DFT results

Crystal  Space group  System  Method  Result
Zn2Cd2Mg2SeS5  P1  -  r²SCAN  mean distance from S to its 4 nearest neighbours 2.451 Å
TiNa2O3  Imm2  -  PBEsol  lowest optical phonon at the zone centre (negative if imaginary) 185.3 cm⁻¹; mean electronic relative permittivity 3.611; mean lattice thermal conductivity at 300 K 8.833 W/(m K); mean lattice thermal conductivity at 300 K with a single isotope of each element 8.859 W/(m K); long-wavelength refractive index (mean over directions) 1.900
ZnPd2Mo  I4/mmm  -  PBEsol  calculated band gap 0.00 eV
CdZnTe2  Pmm2  -  bond-order (force field)  lowest optical phonon at the zone centre (negative if imaginary) 35.49 cm⁻¹
AlGa3Mg2O8  R3m  -0.75% biaxial strain in the (0001) plane  PET-OMAD-S (machine-learned potential)  energy relative to the unstrained cell 1.362 meV/atom; mean in-plane stress, positive in tension -2.851 GPa
GaAlB2N4  Cm  -  PET-MAD-S 1.6 (machine-learned potential)  elastic Debye temperature 1040 K
Hf2Se4IBr3  P1  -  MACE-MPA-0+D3(BJ) (machine-learned potential)  bulk modulus 27 GPa
ZnCa3N2O  P4/mmm  -  PBEsol  bulk modulus 95 GPa
Na4ZnAs2  R-3m  -1.6% biaxial strain in the (0001) plane  r²SCAN  lowest optical phonon at the zone centre (negative if imaginary) 41.68 cm⁻¹
Bi2Ca3Se6  R-3m  -  r2SCAN+rVV10  hole mass (harmonic mean over directions) 0.602 m_e
CrC  Fm-3m  +0.8% biaxial strain in the (110) plane  r²SCAN  volume 8.9 Å³ per atom
HfMgK2Te4  I-42m  -  B3PW91  volume 35.8 Å³ per atom